DFT results

Task: estimate the DFT (r2SCAN) result for Cu5Au6As (Immm, no. 71).
Answer: 3d orbital population per Cu atom (occupied states) 9.8, EF-referenced center of mass of the occupied Cu 3d partial DOS -2.47 eV, 5d orbital population per Au atom (occupied states) 9.7, EF-referenced center of mass of the occupied Au 5d partial DOS -4.75 eV, 4s orbital population per As atom (occupied states) 1.9 and EF-referenced center of mass of the occupied As 4s partial DOS -10.93 eV

Q: What does DFT (r2SCAN) give for V8CN2 (C2/m, no. 12)?
A: The 3d orbital population per V atom (occupied states) is 3.8, the EF-referenced center of mass of the occupied V 3d partial DOS is -2.10 eV, the 2p orbital population per C atom (occupied states) is 3.4, the EF-referenced center of mass of the occupied C 2p partial DOS is -4.59 eV, the 2p orbital population per N atom (occupied states) is 4.1 and the EF-referenced center of mass of the occupied N 2p partial DOS is -6.16 eV.

Q: What does DFT (r2SCAN) give for Ta8Nb3W2 (P-1)?
A: The 5d orbital population per Ta atom (occupied states) is 4.0, the EF-referenced center of mass of the occupied Ta 5d partial DOS is -1.87 eV, the 4d orbital population per Nb atom (occupied states) is 4.4, the EF-referenced center of mass of the occupied Nb 4d partial DOS is -1.65 eV, the 5d orbital population per W atom (occupied states) is 5.0 and the EF-referenced center of mass of the occupied W 5d partial DOS is -2.09 eV.

Q: What does DFT (r2SCAN) give for BaMnPF (P4/nmm, no. 129)?
A: The 2p orbital population per F atom (occupied states) is 5.7 and the band center ε_2p − E_VBM of occupied F states is -5.67 eV.

Q: What does DFT (r2SCAN) give for TiIrZnAl (F-43m, no. 216)?
A: The 3d orbital population per Ti atom (occupied states) is 3.1, the band center ε_3d − E_VBM of occupied Ti states is -2.18 eV, the 5d orbital population per Ir atom (occupied states) is 8.1, the band center ε_5d − E_VBM of occupied Ir states is -3.36 eV, the 3d orbital population per Zn atom (occupied states) is 9.9 and the band center ε_3d − E_VBM of occupied Zn states is -7.92 eV.

Task: estimate the r2SCAN+U result for Bi2CuO4 (I4/mmm, no. 139).
Answer: 6s orbital population per Bi atom (occupied states) 1.8, band center ε_6s − E_VBM of occupied Bi states -8.38 eV, 6p orbital population per Bi atom (occupied states) 1.3, band center ε_6p − E_VBM of occupied Bi states -3.91 eV, 3d orbital population per Cu atom (occupied states) 9.3 and band center ε_3d − E_VBM of occupied Cu states -4.10 eV

Task: estimate the DFT (r2SCAN) result for MnInAlS4 (I-4, no. 82).
Answer: 3p orbital population per S atom (occupied states) 4.8 and band center ε_3p − E_VBM of occupied S states -2.48 eV

Q: What does r2SCAN+rVV10 give for C8H5BF3IO4 (P-1, no. 2)?
A: The 2p orbital population per O atom (occupied states) is 4.7, the band center ε_2p − E_VBM of occupied O states is -3.85 eV, the 5p orbital population per I atom (occupied states) is 3.8, the band center ε_5p − E_VBM of occupied I states is -3.14 eV, the 2p orbital population per F atom (occupied states) is 5.1 and the band center ε_2p − E_VBM of occupied F states is -5.90 eV.

Q: What does DFT (r2SCAN) give for WCrP (Pnma)?
A: The 5d orbital population per W atom (occupied states) is 5.1, the EF-referenced center of mass of the occupied W 5d partial DOS is -3.55 eV, the 3d orbital population per Cr atom (occupied states) is 5.4, the EF-referenced center of mass of the occupied Cr 3d partial DOS is -2.40 eV, the 3p orbital population per P atom (occupied states) is 3.5 and the EF-referenced center of mass of the occupied P 3p partial DOS is -6.01 eV.

Task: estimate the DFT (r2SCAN) result for SrWO4 (Cmc21, no. 36).
Answer: 5d orbital population per W atom (occupied states) 3.1, band center ε_5d − E_VBM of occupied W states -4.22 eV, 2p orbital population per O atom (occupied states) 4.9 and band center ε_2p − E_VBM of occupied O states -2.28 eV

Task: estimate the r2SCAN+rVV10 result for La2Ni2I (P-6m2, no. 187).
Answer: 5d orbital population per La atom (occupied states) 2.3, EF-referenced center of mass of the occupied La 5d partial DOS -2.34 eV, 4f orbital population per La atom (occupied states) 0.2, EF-referenced center of mass of the occupied La 4f partial DOS -2.06 eV, 3d orbital population per Ni atom (occupied states) 8.8 and EF-referenced center of mass of the occupied Ni 3d partial DOS -2.00 eV

Task: estimate the DFT (r2SCAN) result for Ba2Rh4InSn (P-3m1, no. 164).
Answer: 5p orbital population per Ba atom (occupied states) 6.0, EF-referenced center of mass of the occupied Ba 5p partial DOS -13.52 eV, 4d orbital population per Rh atom (occupied states) 8.6, EF-referenced center of mass of the occupied Rh 4d partial DOS -1.96 eV, 5s orbital population per In atom (occupied states) 1.3 and EF-referenced center of mass of the occupied In 5s partial DOS -6.08 eV